Simulation summary

When a (21-30) grain boundary in Ru is calculated with LDA (CP2K, unrelaxed, basis: double-ζ polarised), the specific resistance is 0.6006 fΩ m².

We ran r²SCAN (CP2K, on a learned potential's structure) on a (11-21) grain boundary in ruthenium with sulfur replacing the host atoms at both the open site and the compact site and found that its specific resistance is 1.005 fΩ m².

When a Σ17(410) grain boundary in Cu is calculated with r²SCAN (our DFT code, on a learned potential's structure), the specific resistance is 0.1299 fΩ m².

When a Σ13(320) Mo grain boundary with S substituted at the tight site is calculated with LDA (SIESTA, on a learned potential's structure, basis: double-ζ polarised), the specific resistance is 0.7923 fΩ m².

When a clean Σ9(221) boundary in molybdenum is calculated with r²SCAN (CP2K, on a learned potential's structure), the specific resistance is 0.7724 fΩ m².

We ran LDA (CP2K, unrelaxed, minimal basis) on the O-decorated Ru (20-21) grain boundary (interstitial sites 1 and 3 occupied) and found that its specific resistance is 0.4278 fΩ m².

We ran LDA (CP2K, unrelaxed, minimal basis) on a Σ = 17 (410) CSL boundary in copper whose large-volume site is occupied by a substitutional sulfur impurity and found that its specific resistance is 0.5452 fΩ m².

When a Σ17(530) grain boundary in Cu with C at interstitial site 1 is calculated with LDA (CP2K, on a learned potential's structure), the specific resistance is 0.3837 fΩ m².